Simulation summary

| formula | symmetry | case | measured | theory | remark | result |
|---|---|---|---|---|---|---|
| beta-NaFeO2-type magnesium silicon nitride | - | (100) slab, 10.6 Å thick film | - | GGA-PBE | - | mean NN distance 1.790 angstrom; vertical distance between the film's topmost and bottommost nuclei 9.056 angstrom; shortest interatomic contact 1.650 angstrom |
| PdRuSi4 | #166 | germanium dopant on a silicon site (10-fold site), site fraction 1/16 | - | MACE-MPA-0 (machine-learned potential) | - | substitutional energy 0.28 eV |
| Ni3Fe4Pd2Co3 | P321 | - | - | WC | doubtful: it includes the strain energy of another functional's geometry | mixing enthalpy with respect to P-6m2 NiFe2Co and P-6m2 NiPd2Co -17.79 meV atom⁻¹ |
| HfSeTe | - | neutral tellurium-on-selenium antisite in a sheet, +4.8% in-plane biaxial strain, 36-atom supercell | - | GGA-PBE | - | thickness between the outermost atoms 3.493 angstrom; average outward displacement of the defect's nearest neighbors 0.046 angstrom; maximum displacement of a host atom from its unrelaxed position 0.066 angstrom |
| Nb2C (diniobium carbide) | #164 | - | - | PET-OMat-S (machine-learned potential) | - | volume 14.3 Å³/atom |
| TiBr3 | R-3 | sheet, 1 layer | - | LDA | - | theoretical band gap 0.00 eV |
| wurtzite zinc sulfide | - | (10-10) slab, 6.5 Å thick film | ZnS (phase not stated): electron affinity = 3.9 eV (300 K) | GGA-PBE | - | EA 3.32 eV |
| GeSi2 | P3m1 | neutral Ge vacancy (next to 4 Ge), 36-atom cell | - | GGA-PBEsol | doubtful | total magnetic moment per cell 0.271 μ_B; largest local spin magnetic moment μ_spin 0.046 μ_B |
| Si6C5Ge | #1 | neutral carbon-on-silicon antisite (site 3 of 6), supercell size: 36 atoms | - | GGA-PBEsol | - | average outward displacement of the defect's nearest neighbors -0.254 angstrom; maximum displacement of a host atom from its unrelaxed position 0.273 angstrom |
| Li4SeSO8 | #2 | - | - | GGA-PBE | doubtful | m_h* (harmonic average over directions) 8.486 mₑ |
| RuP (ruthenium monophosphide) | - | (100) slab, thickness ≈ 8 Å | - | r²SCAN | - | density of states within about 0.2 eV of the Fermi energy 0.743 states/eV per atom |
| CuAl2-type chromium diantimonide | #140 | (101) slab, 8.6 Å thick film | - | GGA-PBE | - | electron work function 4.34 eV |
| SiP (silicon phosphide) | - | nanosheet | - | PBE0@PBE | - | ionisation energy 6.54 eV |
| GaInS3 | #161 | (11-20) slab, 12.7 Å thick film | - | PET-OMAD-S (machine-learned potential) | - | E_surf 0.20 J m⁻² |
| gamma''-NbNi3 | - | (100) slab, 5.5 Å thick film | - | GGA-PBE | - | E_surf 2.56 J m⁻² |
| Bi2Te2S | #166 | nanosheet, 2 layers thick | - | HSE06@PBE | - | ionisation energy 5.23 eV |
| Al2BAs3 | #156 | silicon dopant on a boron site (site 2 of 2), site fraction 1/6 | - | r²SCAN | - | unit cell dimension a 3.841 angstrom; c lattice constant 19.09 angstrom; average of the 4 shortest interatomic distances from the doping site 2.530 angstrom; ΔV_atom/V_atom 2.291 % |
| C49-titanium disilicide | - | (001) slab, 8.9 Å thick film | - | GGA-PBEsol | - | E_surf 1.85 J m⁻² |
| WSiC2 | P3m1 | - | - | PET-OMat-S (machine-learned potential) | - | modulus of rigidity (Hill average) 87.55 GPa; VRH Young's modulus 231.8 GPa; elastic constant C11 344.6 GPa; elastic constant C12 123.7 GPa; elastic constant C13 149.7 GPa; elastic constant C33 469.9 GPa |
| θ-Al2O3 | C2/m | (100) surface, 17.4 Å film | Al2O3 (phase not stated): mean surface energy = 0.905 J/m² (polycrystal) | SevenNet-l3i5 (machine-learned potential) | - | E_surf 0.64 J m⁻² |
| NbTa2Ge6 | #21 | - | - | GGA-PBE | - | volume 16.4 Å³/atom |
| D019 SnNi3 | - | (0001) slab, 10.5 Å thick film | - | r²SCAN | - | electron work function 4.77 eV |
| zinc blende cadmium oxide | - | (110) slab, 5.5 Å thick film | - | GGA-PBE | - | mean NN distance 2.126 angstrom; vertical distance between the film's topmost and bottommost nuclei 3.614 angstrom; shortest interatomic contact 2.088 angstrom |
| MnCoGe2 | C2/m | - | - | vdW-DF-cx | - | net magnetic moment μ 0.18 μ_B/atom |